Calculated properties

Within DFT-PBEsol, the (101) Mg2Pd3Zn surface in No. 123 (11.4 Å film) (remark: doubtful) is found to have a density of states within about 0.2 eV of the Fermi level of 0.328 states/eV per atom.

A Pb(Ir) center in Sc6IrTe2 in No. 157 (1 in 6) was studied in PET-OMat-S (machine-learned potential), where its substitution energy equals 1.84 eV.

Within DFT-PBEsol, a V(Te)^0 center (6-fold site) in PdSnTe4 in No. 10 (24-atom cell) is found to have a density of states within about 0.4 eV of the Fermi level of 0.507 states/eV per atom.

the (110) Co2ZnGe surface in No. 123 (6.0 Å film) was studied in DFT-HSE06, where its computed band gap equals 0.00 eV.

Within LAK, the (010) Al2BAs3 surface in No. 44 (5.7 Å film) (remark: doubtful: it includes the strain energy of another functional's geometry) is found to have a surface energy of 1.15 J/m2.

Within DFT-r2SCAN, Zn5CdB2P2O14 in No. 1 is found to have a mean distance from Cd to its 4 nearest neighbours of 2.264 Å.

A Ge(Sn) center in Y6NiSn2 in No. 189 (1 in 6) was studied in vdW-DF2, where its density of states within about 0.4 eV of the Fermi level equals 1.359 states/eV per atom.

ZrInTe in No. 129 was studied in SCAN+rVV10, where its density of states within about 0.4 eV of the Fermi level equals 0.522 states/eV per atom.